Calculated properties

formula & system & functional & remark & result \\
\hline
gaseous MoO2Cl(OtBu) & name: (tert-butoxo)chlorodioxomolybdenum & binary-encounter-Bethe (BEB) theory on G0W0 levels//ωB97X-D3(BJ) & not checked against measurements & electron-impact ionization rate coefficient (Maxwellian electrons, kT = 2 eV) 2.7e-16 m³/s; electron-impact ionization rate coefficient (Maxwellian electrons, kT = 3 eV) 2.9e-15 m³/s; electron-impact ionization rate coefficient (Maxwellian electrons, kT = 5 eV) 2.4e-14 m³/s; electron-impact ionization rate coefficient (Maxwellian electrons, kT = 10 eV) 1.4e-13 m³/s \\
GaN (P63mc) with Sn on 2.78% of the N sites (1.2×10²¹ cm⁻³) & periodic array of neutral dopants, at the undoped r2SCAN lattice & r2SCAN & not checked against measurements & mean linear lattice strain if the cell were freed 0.997 %; lattice strain along c if the cell were freed 1.266 %; lattice strain perpendicular to c if the cell were freed 0.862 %; linear lattice strain per dopant density 8.16 Å³; computed change in the band gap from the dopants' lattice strain alone -0.214 eV \\